Computed values

With HSE06, we obtain for Hf₂Br₆Cl [P1̄] a theoretical least direct gap of 1.24 eV. Calculations on Ba₂CeAg₂S₅ [C2/m] with r2SCAN+rVV10 yield a density of 5.21 g/cm³, an energy above competing phases of -21 meV/atom and a cohesive energy of 4.75 eV/atom. Calculations on SnO (dopant: Na, doping density: 10^19.6/cm³, growth: 250 °C at anion share 1) with VASP (PBEsol with hybrid band edges) yield a log10 of the holes per cm³ of 19.47 and a log10 of the compensating charge per cm³ of 13.81. Calculations on the La₂ScMg (100) surface [Fm3̄m] with PBE yield a surface energy of 0.9 J/m². Calculations on NaNbF6 [R-3] with r2SCAN yield a density of 2.83 g/cm³, an energy above competing phases of -48 meV/atom and a cohesive energy of 4.96 eV/atom. Calculations on Si: silicon with 1 H added and 2 Si removed, in charge state −1, structure 535d73 with r2SCAN yield an energy from the start of -0.73 eV. Calculations on Ba₃Ir₄Sn₄ [I4̄3m] with r2SCAN+rVV10 yield a density of 9.94 g/cm³, an energy above competing phases of -11 meV/atom, a cohesive energy of 5.19 eV/atom and a states at Fermi level of 0.62 per eV per atom. Calculations on CuScSe₂ [P3m1] with r2SCAN yield a net moment of 0.0 μB per atom. Calculations on Sc₃IrGa₃Ge₂ [P6̄2m] with r2SCAN yield an energy of formation of -0.9 eV per atom. With RPBE, we obtain for the PrNiP₂ (110) surface [I4̄m2] an adsorption energy of C by RPBE of 3.20 eV. Calculations on ilmenite-type CuVO₃ [R3̄] with r2SCAN+U yield an energy of formation of -1.8 eV per atom. Calculations on SnSe, doped with 10^17.5 cm⁻³ Tl, grown at 450 °C with anion share 1 with our DFT code (r2SCAN) yield a log10 of the holes per cm³ of 19.88, a log10 of the compensating charge per cm³ of 12.94 and a supersaturation of -0.648 eV.